DFT results

[harmonic free energies on RPBE//rev-vdW-DF2] adsorbate layer of NH₃ on CoSi₂(111) with Si termination, 1.12 nm² cell (remark: not checked against measurements; rough, and ignores reactions): θeq(200 °C, 10 Pa NH₃) = 0.0 per nm², θeq(300 °C, 10 Pa NH₃) = 0.0 per nm², θeq(400 °C, 10 Pa NH₃) = 0.0 per nm²
[harmonic transition-state theory on RPBE//rev-vdW-DF2] dissociation of adsorbed Al(CH₃)₃I into adsorbed Al(CH₃)₃ and I on Mo(110) (remark: further bonds break past the saddle): log10 of the reverse rate constant in s⁻¹ at 300 °C, per site at unit coverages = 5.3
[rev-vdW-DF2] reaction Ti(N(CH3)2)2Cl* → Ti(N(CH3)2)Cl* + N(CH3)2* on Si-terminated C49-TiSi2(021) (axes a < c < b) (remark: this method missed its lab check): transition-state energy relative to the adsorbed reactant = 0.10 eV
[ωB97M(2) with measured sublimation enthalpies and rev-vdW-DF2's formation energy of the solid] reaction Ni(CH2CHCH2)Cp(g) + 2 SiH3Cl(g) → NiSi(s) + 8/5 CpH(g) + SiCl2(g) + 16/5 H2(g) (remark: the same calculation in ωB97M-V missed its lab check): reaction enthalpy ΔH at T = 298 K = 1.35 eV
[r2SCAN+rVV10//PBE0-D3(BJ)] gas-phase reaction Ir(acac)(cod) → Ir(CH3)(cod) + CH3C(O)CHCO, acac: acetylacetonate, cod: 1,5-cyclooctadiene (remark: not checked against measurements): ΔHr(T = 298 K) = 318.0 kJ/mol
[DD-r2SCAN] InGaZnO4 in P2/m, N on O's site next to a vacancy of O, with its cations ordered, on the O site with 2 Ga + 2 Zn neighbours at a mean 1.99 Å and the O site with 2 Ga + 2 Zn neighbours at a mean 1.99 Å, net spin 1 μB at charge +2 and 0 μB at charge +1, in a metastable form at charge +2 (remark: the pair isn't bound at some charges; such barriers missed their lab check, and real ones can be far lower): height of the crossing point above the initial-state minimum in the configuration coordinate diagram, electron capture at q = +2 = 0.60 eV, Marcus electron-capture barrier, q = +2 = 0.74 eV, height of the crossing point above the initial-state minimum in the configuration coordinate diagram, hole capture at q = +1 = 0.02 eV, activation barrier for capture of a hole at charge +1, Marcus model = 0.01 eV
[r2SCAN+rVV10//rev-vdW-DF2] Mo(NH₃)Cl(ad) → Mo(NH₃)(ad) + Cl(ad) on β-Mo₂N(001) (Mo/N-terminated) (remark: the same calculation in rev-vdW-DF2 missed its lab check; the top lies below the separated reactants or products): transition-state energy relative to the adsorbed reactant = 0.27 eV
[DFT (PBEsol)] polar orthorhombic (Pca21) HfO2 with Y on 12.5% of the cation sites and Nb on 12.5% of the cation sites, stress-free, one quasi-random Hf24Y4Nb4O64 cell, single domain, axis 1 the long one and 3 along the polarization as counted from fluorite (remark: not checked against measurements): elastic stiffness constant C11 = 345 GPa, elastic stiffness constant C22 = 373 GPa, elastic stiffness constant C33 = 360 GPa, elastic stiffness constant C23 = 124 GPa, elastic stiffness constant C13 = 105 GPa, elastic stiffness constant C12 = 135 GPa
[r2SCAN ΔSCF on r2SCAN+rVV10 geometries] α-cristobalite SiO2(101) with 4.9 single silanols per nm², F atom (bonded to Si of the surface) of reacted GeF4 (split into F3GeHO (with OH from the slab, with no bond to the surface) and F (on Si)), coverage 0.61 per nm² (remark: its lab check passed, but had no case like this; other products may be lower): F 1s XPS binding energy referred to the vacuum level of the surface before adsorption and calibrated to a single measured peak = 692.57 eV
[RPBE on rescaled r2SCAN geometries] titanium monosilicide in Pnma, orthorhombic, freestanding nanowire (growth direction [100], diameter 0.42 nm), 6 atoms per repeat, as Ti3Si3 (remark: this method missed its lab check on elements' work functions; partly reconstructed from the ideal cut; counted from a Fermi level inside its gap): work function = 4.06 eV
[r2SCAN meta-GGA] 4H-carborundum, Sc at the Si position next to a H interstitial defect, 4H polytype, charge 0, Cs symmetry, local vibrational mode: the highest of 4, mainly a stretch of C-H: fractional contribution of the defect's hydrogen atom to the kinetic energy of the mode = 0.93, mode KE fraction on one C (1.08 Å from defect H) = 0.07, inclination to the c axis of the motion of the hydrogen atom in the defect = 68 degrees
[scalar-relativistic PBE0] isolated neutral Y–Nb atom pair, lowest electronic state found, head-on collision, by centre-of-mass energy (remark: not checked against measurements): distance of closest approach r0 at E = 1 eV = 1.849 Å, distance of closest approach r0 at E = 3 eV = 1.758 Å, distance of closest approach r0 at E = 10 eV = 1.602 Å, distance of closest approach r0 at E = 30 eV = 1.405 Å, distance of closest approach r0 at E = 100 eV = 1.148 Å, distance of closest approach r0 at E = 300 eV = 0.907 Å